DFT results

At the PBE+U level, BaMnC2O6 [R-3c] shows a volume of 13.5 Å³/atom.